First-principles data

When amorphous Ir45Ta55 (without spin, neighbours within 0.45 Å of the summed covalent radii) is calculated with DFT (r2SCAN) (remark: a learned potential made the glass), the average Ir–Ir bond length is 2.85 angstrom, the ⟨d(Ir–Ta)⟩ is 2.83 angstrom and the average Ta–Ta bond length is 3.15 angstrom.